Computed values

PBE0-D3(BJ)//ωB97X-D3(BJ) gives the gas-phase dissociative ionization e⁻ + Re(O)Me → ReO + CH3⁺ + 2 e⁻ (remark: not checked against measurements; a ground state's spin is unsure; lacks the spin-orbit correction) a thermodynamic energy threshold E_thr at 0 K of 13.22 eV.
PBE0-D3(BJ)//ωB97X-D3(BJ) predicts that the gas-phase DEA reaction e⁻ + RhS → Rh + S⁻ (remark: not checked against measurements; a ground state's spin is unsure; an atom's spin-orbit lowering may be too small) has a thermodynamic energy threshold E_thr at 0 K of 1.48 eV.
PBE0-D3(BJ)//ωB97X-D3(BJ) gives the gas-phase dissociative ionization e⁻ + Co(EtCp)2 → Co(EtCp) + EtCp⁺ + 2 e⁻ (remark: not checked against measurements; a ground state's spin is unsure) a thermodynamic energy threshold E_thr at 0 K of 11.43 eV.
B2GP-PLYP-D3(BJ)//ωB97X-D3(BJ) gives the gas-phase dissociative ionization e⁻ + Si(tBu)Cl2 → SiCl2⁺ + tBu + 2 e⁻ (remark: not checked against measurements) a thermodynamic energy threshold E_thr at 0 K of 11.24 eV.
ωB97M-V//ωB97X-D3(BJ) gives electron-attachment-induced NH2 loss from gas-phase S(NH2)2 giving H2NS⁻ (remark: not checked against measurements) a thermodynamic energy threshold E_thr at 0 K of 1.50 eV.
ωB97M-V//ωB97X-D3(BJ) gives the gas-phase dissociative electron attachment e⁻ + Ag(MeCp) → Ag⁻ + MeCp (remark: not checked against measurements) a thermodynamic energy threshold E_thr at 0 K of 0.34 eV.
r2SCAN-D4//ωB97X-D3(BJ) gives the process BOCl2(g) + e⁻ → BCl2(g) + O⁺(g) + 2e⁻ (remark: not checked against measurements) a thermodynamic energy threshold E_thr at 0 K of 19.56 eV.
B2GP-PLYP-D3(BJ)//ωB97X-D3(BJ) gives the gas-phase dissociative ionization e⁻ + CaMe → Ca⁺ + CH3 + 2 e⁻ (remark: not checked against measurements) a thermodynamic energy threshold E_thr at 0 K of 7.39 eV.
B2GP-PLYP-D3(BJ)//ωB97X-D3(BJ) gives the gas-phase dissociative electron attachment e⁻ + YHEt2 → YHEt⁻ + C2H5 (remark: not checked against measurements) a thermodynamic energy threshold E_thr at 0 K of 1.91 eV.
ωB97M-V//ωB97X-D3(BJ) predicts that the gas-phase dissociative ionization e⁻ + Sn(hmds) → Sn⁺ + hmds + 2 e⁻ (hmds: bis(trimethylsilyl)amido) (remark: not checked against measurements) has a thermodynamic energy threshold E_thr at 0 K of 10.26 eV.
ωB97M-V//ωB97X-D3(BJ) predicts that the reaction PtBr(CO)(g) + e⁻ → PtBr(g) + CO⁺(g) + 2e⁻ (remark: not checked against measurements) has a thermodynamic energy threshold E_thr at 0 K of 16.59 eV.
PBE0-D3(BJ)//ωB97X-D3(BJ) gives the gas-phase dissociative electron attachment e⁻ + TiCl3(NMe2) → TiCl3 + NMe2⁻ (remark: not checked against measurements) a thermodynamic energy threshold E_thr at 0 K of 2.59 eV.
B2GP-PLYP-D3(BJ)//ωB97X-D3(BJ) gives the gas-phase dissociative electron attachment e⁻ + PH2(NEtMe) → PH2⁻ + NEtMe (remark: not checked against measurements) a thermodynamic energy threshold E_thr at 0 K of 1.62 eV.
CCSD(T)//ωB97X-D3(BJ) predicts that the gas-phase dissociative electron attachment e⁻ + RuO2I → RuO2⁻ + I (remark: not checked against measurements; some of this molecule's thresholds have a large triples correction) has a thermodynamic energy threshold E_thr at 0 K of 0.01 eV.
PBE0-D3(BJ)//ωB97X-D3(BJ) predicts that the gas-phase dissociative electron attachment e⁻ + SnH(OMe)2 → SnH(OMe)⁻ + OCH3 (remark: not checked against measurements) has a thermodynamic energy threshold E_thr at 0 K of 0.72 eV.
CCSD(T)//ωB97X-D3(BJ) predicts that the gas-phase dissociative ionization e⁻ + MeNO2 → CH2NO2 + H⁺ + 2 e⁻ (parent molecule: nitromethane) has a thermodynamic energy threshold E_thr at 0 K of 17.90 eV.
ωB97M-V//ωB97X-D3(BJ) predicts that the gas-phase dissociative electron attachment e⁻ + SnMeBr2 → SnBr2 + CH3⁻ (remark: not checked against measurements) has a thermodynamic energy threshold E_thr at 0 K of 0.98 eV.
ωB97M-V//ωB97X-D3(BJ) gives Br⁻ production by DEA to gas-phase SF2Br with SF2 as the neutral fragment (remark: not checked against measurements) a thermodynamic energy threshold E_thr at 0 K of -2.79 eV.
ωB97M-V//ωB97X-D3(BJ) predicts that the gas-phase dissociative ionization e⁻ + GaCpMe2 → GaCpMe⁺ + CH3 + 2 e⁻ (remark: not checked against measurements) has a thermodynamic energy threshold E_thr at 0 K of 8.44 eV.
B2GP-PLYP-D3(BJ)//ωB97X-D3(BJ) gives the electron-induced dipolar dissociation of gaseous RuOBr4 into O⁻ and RuBr4⁺ (remark: not checked against measurements) a thermodynamic energy threshold E_thr at 0 K of 11.19 eV.
r2SCAN-D4//ωB97X-D3(BJ) predicts that the gas-phase dissociative ionization e⁻ + EtSH → CH3CH2S + H⁺ + 2 e⁻ (parent molecule: ethanethiol) (remark: not checked against measurements) has a thermodynamic energy threshold E_thr at 0 K of 17.16 eV.
B2GP-PLYP-D3(BJ)//ωB97X-D3(BJ) predicts that dissociative electron attachment to gas-phase Sn(SiH3) giving Sn⁻ + SiH3 (remark: not checked against measurements) has a thermodynamic energy threshold E_thr at 0 K of 1.05 eV.
ωB97M-V//ωB97X-D3(BJ) predicts that the gas-phase reaction e + In(SH) → In⁺ + SH + 2e (remark: not checked against measurements) has a thermodynamic energy threshold E_thr at 0 K of 8.95 eV.
r2SCAN-D4//ωB97X-D3(BJ) gives the electron-induced heterolytic dissociation MoCl2(CO)3 → MoCl2(CO)2⁻ + CO⁺ in the gas phase (remark: not checked against measurements; a ground state's spin is unsure) a thermodynamic energy threshold E_thr at 0 K of 12.07 eV.